First-principles data

OF2 [Pnma] by the Bethe-Salpeter equation (on r2SCAN's bands) -> exciton singlet–triplet splitting 1383.2 meV, lowest singlet exciton binding energy from the Bethe–Salpeter equation 6.397 eV
rubidium rhodium fluoride (Rb3RhF6) [Fm-3m] by the Bethe-Salpeter equation (on r2SCAN's bands) -> exciton singlet–triplet splitting 601.6 meV, lowest singlet exciton binding energy from the Bethe–Salpeter equation 4.745 eV